Q: What does r2SCAN give for rock-salt VO (Fm-3m) (on the lattice of VN)?
A: The net magnetic moment μ is 1.22 μ_B/atom.

Task: estimate the WC result for Cu2In2HfSnO8 (Imm2).
Answer: net magnetic moment μ 0.02 μ_B/atom

Task: estimate the SCAN result for Fe2CoPt3Ni2 (Pmm2) (strained +6.75% in shear between [001] and [010]).
Answer: net magnetic moment μ 1.41 μ_B/atom

Task: estimate the PBEsol result for SbFeSe3 (R3) (uniaxial strain ∥ [11-20]: +1.6%).
Answer: net magnetic moment μ 0.00 μ_B/atom

Q: What does vdW-DF-cx give for Mn2P2S3Se3 (R3) ((0001) plane strained biaxially by +1%, remaining dimensions unchanged)?
A: The net magnetic moment μ is 0.00 μ_B/atom.

Q: What does PBEsol give for Li2MnF5 (C2/c) (remark: not the ground state)?
A: The net magnetic moment μ is 0.50 μ_B/atom.

Task: estimate the PBEsol result for Fe5Co2MnNi2 (P4/mmm).
Answer: net magnetic moment μ 1.88 μ_B/atom

Q: What does PBEsol give for Cu2Sb-type Mn2Sb?
A: The net magnetic moment μ is 0.00 μ_B/atom.
Experiment gives it a saturation moment per atom of 0.627 μB (0 K, absolute saturation).

Task: estimate the optB88-vdW result for GaVTe4 (P2/m).
Answer: net magnetic moment μ 0.00 μ_B/atom

Q: What does revTPSS give for Mn3Ge (P6_3/mmc)?
A: The net magnetic moment μ is 1.25 μ_B/atom.
In the lab, Mn3Ge (D0_22, I4/mmm) shows a saturation moment per atom of 0.23 μB (298 K, composition Mn3.4Ge).

Task: estimate the r2SCAN result for Cs2Ti6V2O17 (C2/m).
Answer: net magnetic moment μ 0.07 μ_B/atom

Q: What does PBEsol give for Li2GdIn (Fm-3m)?
A: The net magnetic moment μ is 1.77 μ_B/atom.

Task: estimate the vdW-DF-C09 result for an atomically thin sheet of VOCl (both in-plane lattice constants changed by +2%).
Answer: net magnetic moment μ 0.67 μ_B/atom

Q: What does PW91+U give for InFe3O6 (R3) (biaxially strained by +3% in the (0001) plane)?
A: The net magnetic moment μ is 0.50 μ_B/atom.

Task: estimate the PBEsol result for Bi2FeAlO6 (Fm-3m) (remark: doubtful).
Answer: net magnetic moment μ 0.10 μ_B/atom

Q: What does PBE+U give for Cs3CuMnO4 (Cmcm)?
A: The net magnetic moment μ is 0.44 μ_B/atom.

Task: estimate the PBEsol result for hcp Ni (P63/mmc) (spins ferromagnetic).
Answer: net magnetic moment μ 0.63 μ_B/atom
Experimentally, Ni (fcc, Fm-3m) has a saturation moment per atom of 0.604 μB (0 K).

Q: What does PBE give for HfNiGe (Pnma)?
A: The net magnetic moment μ is 0.00 μ_B/atom.

Q: What does PBE give for Ni2H (R-3m) (uniaxial strain ∥ [0001]: +1%)?
A: The net magnetic moment μ is 0.14 μ_B/atom.

Task: estimate the AM05 result for Co2FeGa (Fm-3m).
Answer: net magnetic moment μ 1.25 μ_B/atom
When it is measured, the saturation moment per atom is 1.29 μB (at 4.2 or 5 K).

Q: What does PBE+U give for NaBa2Mn3O6 (Fmmm)?
A: The net magnetic moment μ is 0.83 μ_B/atom.

Q: What does PBE give for CdCu3O4 (P3m1)?
A: The net magnetic moment μ is 0.16 μ_B/atom.

Q: What does PBE give for SrFeGe (Cmcm)?
A: The net magnetic moment μ is 0.00 μ_B/atom.

Q: What does PBEsol give for MnFe2 (Cmme) (biaxially strained by +2.4% in the (100) plane)?
A: The net magnetic moment μ is 1.73 μ_B/atom.